[r2SCAN molecular dynamics] HfO2, recoiling Hf atom, monoclinic baddeleyite structure, axes a < b < c, β = 99°, bonded to 7 O, 192-atom cell at 0 K, kicked about 3° off the line of one of its bonds, away from that neighbour, 16° from pointing at a bonded neighbour, 68° from the c axis, on a line that passes 0.6 Å from the O atom 2.1 Å ahead, one trajectory after a recoil of 61.6 eV: distance of the primary knock-on atom (PKA) from its initial position at 1041.82 fs = 4.67 Å, distance of the primary knock-on atom (PKA) from its initial position at 1563.05 fs = 4.57 Å
[RPBE//rev-vdW-DF2] the reaction Rh(C2H4)2(acac)* → Rh(C2H4)(acac)* + C2H4* on Rh(111) precovered with 15.9 Zn per nm², 1.57 nm² cell, acac: acetylacetonate (remark: the reactant is unbound in this method, so this means little): reaction barrier measured from the adsorbed reactant = 1.27 eV
[r²SCAN] Ni3Si (Pm-3m), Co on Ni's site, rich limits set by the pure elements or spontaneous vacancies, ignoring other compounds (remark: not checked against measurements): dissolution energy of Co from bulk Co (Ni-rich) = 0.39 eV, dissolution energy of Co from bulk Co (Si-rich) = -0.19 eV
[RPBE on rescaled rev-vdW-DF2 geometries] Si-terminated (021) surface of C49-TiSi2 containing one Ta-on-Ti point defect at a depth of 1.0 Å, cell axes ordered a < c < b (remark: the same calculation in rev-vdW-DF2 missed its lab check on pure metals; the real surface would probably be partly covered by its own adatoms): substitution energy of Ta for Ti relative to bulk Ta and bulk Ti = 0.44 eV, E_seg (vs. equivalent site 4.5 Å deep, negative when this site is preferred) = -0.09 eV